Q: What does PBEsol + transition-state theory with r²SCAN vibrations give for intermetallic Cu$_{2}$Al$_{3}$ (P$\bar{3}$m1, No. 164) (stoichiometric crystal) (remark: the same calculation in r2SCAN missed its lab check on diffusion in compounds; a lower path may exist)?
A: The Arrhenius activation energy at 300 °C of the net-transport (not tracer) diffusivity of Cu (along c) is 1.39 eV, the log10 of the net-transport (not tracer) diffusivity of Cu in cm²/s at 100 °C (along c) is -20.4, the log10 of the net-transport (not tracer) diffusivity of Cu in cm²/s at 300 °C (along c) is -13.8 and the log10 of the net-transport (not tracer) diffusivity of Cu in cm²/s at 400 °C (along c) is -12.0.